compound & symmetry & system & theory & remark & surface energy [J/m²] \\
\hline
Pt$_2$Sn (100) surface & I4/mmm & 7.8 Å thin film & r2SCAN & - & 1.43 \\
LaYAl2 & P4/mmm & (110) surface, 15.5 Å film & vdW-DF3-opt1 & doubtful: it includes the strain energy of another functional's geometry & 1.17 \\
Cr$_4$Al (110) surface & I4/m & 13.6 Å thin film & r2SCAN & doubtful: it includes the strain energy of another functional's geometry & 3.69 \\
Pd8InGa2 & Immm & (001) surface, 18.2 Å film & HSEsol & doubtful: it includes the strain energy of another functional's geometry & 1.64 \\
MgCd$_4$Te$_5$ (11$\bar{2}$0) surface & R3m & 9.2 Å thin film & SG4 & doubtful: it includes the strain energy of another functional's geometry & 0.25 \\
ruthenium monoboride (RuB) & P$\bar{6}$m2 & (11$\bar{2}$0) slab, 7.1 Å thin film & PBEsol & - & 3.42 \\
VMo$_4$ (001) surface & C2/m & 5.3 Å thin film & PBEsol & - & 3.43 \\
In$_3$NAsSb (010) surface & Cm & 8.2 Å thin film & HSE06 & doubtful: it includes the strain energy of another functional's geometry & 0.38 \\
YAg$_2$GaAl (100) surface & P4/nmm & 6.2 Å thin film & r2SCAN & - & 1.28 \\
manganese disilicide (MnSi$_2$) & I4/mmm & (001) slab, 11.0 Å thin film & LDA (VWN) & doubtful: it includes the strain energy of another functional's geometry & 2.35 \\
Mg$_4$MnSTe$_4$ (100) surface & I$\bar{4}$ & 14.7 Å thin film & PET-OMat-S+D3(BJ) (machine-learned potential) & - & 0.75 \\
Ba$_2$Sr$_2$P$_2$O (100) surface & I4/mmm & 4.8 Å thin film & SevenNet-l3i5 (machine-learned potential) & - & 0.44 \\
YTiGe (100) surface & I4/mmm & 6.0 Å thin film & SevenNet-0 (machine-learned potential) & - & 1.28 \\
Ca$_2$AsH (100) surface & P4/nmm & 8.7 Å thin film & SCAN+rVV10 & doubtful: it includes the strain energy of another functional's geometry & 0.76 \\
CsSnBi (10$\bar{1}$0) surface & P6$_3$mc & 7.9 Å thin film & N12 & doubtful: it includes the strain energy of another functional's geometry & 0.30 \\
YBiO$_4$ (010) surface & C2/c & 16.6 Å thin film & MACE-MPA-0+D3(BJ) (machine-learned potential) & - & 1.44 \\
Ta$_4$NbMo$_5$ (110) surface & P4/mmm & 9.0 Å thin film & r2SCAN & - & 2.84 \\
TaWGe (10$\bar{1}$0) surface & P$\bar{6}$2m & 12.2 Å thin film & optB88-vdW & doubtful: it includes the strain energy of another functional's geometry & 2.42 \\
BaPdCuSi (11$\bar{2}$0) surface & R3m & 4.2 Å thin film & PBEsol & - & 0.97 \\
Sc$_3$Ir$_2$Cu (100) surface & Cmmm & 6.8 Å thin film & r2SCAN+SOC & doubtful: it includes the strain energy of another functional's geometry & 1.66 \\
BaGa (11$\bar{2}$0) surface & P6$_3$/mmc & 14.0 Å thin film & PBEsol & - & 0.58 \\
SrRuZnP (100) surface & P4/nmm & 11.8 Å thin film & HSE06 & doubtful: it includes the strain energy of another functional's geometry & 0.90 \\
IrZnGa (10$\bar{1}$0) surface & P$\bar{6}$2m & 8.2 Å thin film & PET-OMAD-S (machine-learned potential) & - & 1.55 \\
CsBaIrH$_6$ (110) surface & F$\bar{4}$3m & 11.7 Å thin film & HSE06 & - & 0.20 \\
Y$_2$NiF$_8$ (110) surface & C2/m & 11.0 Å thin film & r2SCAN+rVV10 & - & 1.26 \\
Ti3VAl2N2 & P3m1 & (11-20) surface, 5.9 Å film & PET-MAD-S 1.6 (machine-learned potential) & - & 2.40 \\
La$_5$FeAg$_2$ (010) surface & Pbam & 12.2 Å thin film & PBEsol & - & 0.77 \\
ScGaN$_2$ (10$\bar{1}$0) surface & R$\bar{3}$m & 4.5 Å thin film & PET-OMat-S (machine-learned potential) & - & 1.93 \\
HgZn$_4$S$_3$Te$_2$ (11$\bar{2}$0) surface & R3m & 4.1 Å thin film & PBEsol+D3(BJ) & - & 0.54 \\
Ga$_3$NAsSb (010) surface & Imm2 & 9.8 Å thin film & SevenNet-0 (machine-learned potential) & - & 0.24 \\
RuO3 & P6322 & (11-20) surface, 11.8 Å film & TM & doubtful: it includes the strain energy of another functional's geometry & 0.88 \\
Pb$_5$SSe$_3$Te (100) surface & I4mm & 4.3 Å thin film & HSE06 & - & 0.15 \\